Computed values

Calculations on AgBi2F8 (C2/m) with LDA (remark: doubtful: it includes the strain energy of another functional's geometry) yield a ΔH_f of -2.09 eV atom⁻¹.